First-principles data

With HSE06+D3, we obtain for monoclinic C3H3BrN2O3 [P2_1/m, No. 11] a shortest distance from N to its first shell of neighbours of 1.221 Å and a longest distance from N to its first shell of neighbours of 1.378 Å.
Calculations on C6H8N2O2 [P21/c] (at 8 GPa) with r2SCAN+D3(BJ) (remark: doubtful) yield a shortest distance from N to its first shell of neighbours of 1.283 Å.
With r2SCAN+D3(BJ), we obtain for monoclinic C6H7N3O3 [P2_1/c, No. 14] a shortest distance from N to its first shell of neighbours of 1.028 Å and a longest distance from N to its first shell of neighbours of 1.040 Å.
With r2SCAN+D3(BJ), we obtain for monoclinic C6N6O3 [P2_1, No. 4] a shortest distance from N to its first shell of neighbours of 1.152 Å and a longest distance from N to its first shell of neighbours of 1.383 Å.
Calculations on monoclinic Li2HfZr3N6 [Cm, No. 8] with DFT-HSE06 yield a shortest distance from N to its first shell of neighbours of 2.097 Å and a longest distance from N to its first shell of neighbours of 2.427 Å.
With DFT-HSE06, we obtain for monoclinic Ga2B3N5 [Cm, No. 8] a shortest distance from N to its first shell of neighbours of 1.539 Å and a longest distance from N to its first shell of neighbours of 1.673 Å.
Calculations on monoclinic C6N12O16 [P2_1/c, No. 14] with HSE06+D3 yield a shortest distance from N to its first shell of neighbours of 1.201 Å and a longest distance from N to its first shell of neighbours of 1.404 Å.